Simulation summary

Formula; Symmetry; Method; Result
awaruite (Ni3Fe); -; DFT (r2SCAN); "average net Bader charge per Fe atom 0.52 e; average net Bader charge per Ni atom -0.17 e"
CaGeBi; Cmcm, #63; r²SCAN+rVV10; "average net Bader charge per Ca atom 1.38 e; average net Bader charge per Ge atom -0.98 e; average net Bader charge per Bi atom -0.40 e"
K5Ce2(SO4)6·H2O; Cc, #9; r²SCAN+U; "average net Bader charge per K atom 0.90 e; average net Bader charge per Ce atom 2.51 e; average net Bader charge per H atom 0.61 e; average net Bader charge per S atom 4.08 e; average net Bader charge per O atom -1.41 e"
BaCuCm2O5; P4/mbm; r²SCAN+U; "average net Bader charge per Ba atom 1.54 e; average net Bader charge per Cu atom 1.01 e; average QTAIM charge on Cm 2.05 e; average net Bader charge per O atom -1.33 e"
AuIrLa3; Cmcm, #63; DFT (r2SCAN); "average net Bader charge per La atom 1.27 e; average net Bader charge per Ir atom -2.07 e; average net Bader charge per Au atom -1.75 e"
tetragonal chalcocite (Cu2S); -; DFT (r2SCAN); "average net Bader charge per Cu atom 0.42 e; average net Bader charge per S atom -0.85 e"
HfAu4Ga; Cmmm; DFT (r2SCAN); "average net Bader charge per Hf atom 1.91 e; average net Bader charge per Au atom -0.65 e; average net Bader charge per Ga atom 0.69 e"
CrPt12Cu3; P4/mmm; DFT (r2SCAN); "average net Bader charge per Cr atom 1.22 e; average net Bader charge per Pt atom -0.23 e; average net Bader charge per Cu atom 0.50 e"
Al8GaAu4La; I4/mmm, #139; DFT (r2SCAN); "average net Bader charge per La atom 1.54 e; average net Bader charge per Au atom -3.46 e; average net Bader charge per Ga atom -1.59 e; average net Bader charge per Al atom 1.74 e"
IrAgSrF6; P-31c, #163; DFT (r2SCAN); "average net Bader charge per Ag atom 0.81 e; average net Bader charge per Sr atom 1.75 e; average net Bader charge per Ir atom 1.67 e; average net Bader charge per F atom -0.71 e"
Zn4Pt5Nb; P4/mmm, #123; DFT (r2SCAN); "average net Bader charge per Nb atom 1.24 e; average net Bader charge per Pt atom -0.76 e; average net Bader charge per Zn atom 0.65 e"
SnGa3In; P-1, #2; DFT (r2SCAN); "average net Bader charge per In atom 0.20 e; average net Bader charge per Ga atom -0.06 e; average net Bader charge per Sn atom -0.01 e"